First-principles data

Compound; Symmetry; Case; Theory; Remark; Isotropic HFCC of ²⁹Si [MHz]; Anisotropic part b of the silicon-29 hyperfine interaction (where A∥ = a + 2b) [MHz]
diamond cubic Si; Fd-3m; interstitial Os, charge -1, spin 1/2, about D2d symmetry, nucleus: Si with 4 Si at 2.30 to 2.39 Å and 1 Os at 2.46 Å, 2.46 Å from the atom with the most spin, mean of 4 alike; r2SCAN on HSE06 geometries; the isotropic part lacks core polarization; -21.4; -10.1